{"compound": "cubic Ca2Si", "system": "(110) surface plane", "method": "r2SCAN meta-GGA", "surface energy σ [J/m2]": 0.73}